Crystal, Space group, Functional, Result
orthorhombic LaAu10Zn2, #69, r²SCAN, interband part of Im ε(ω) at a photon energy of 3 eV 8.4; interband part of Im ε(ω) at a photon energy of 5 eV 5.8
monoclinic PbNbF6, #12, r²SCAN, electron effective mass for density of states calculations 4.3 m_e; NC (300 K) 2.3e+20 cm⁻³; ΔE to next CB (same spin) 0.01 eV; separation between Ec↑ and Ec↓ 0.41 eV; effective mass of holes 9.6 m_e; density of states effective mass of holes 4.9 m_e
tetragonal Ti6CuZn, #123, r²SCAN, average volume per atom 15.9 Å³/atom
cubic NaGdFeH6, #216, r²SCAN, H 1s orbital occupancy per atom 1.2; occupied H 1s band center relative to the valence band maximum -3.46 eV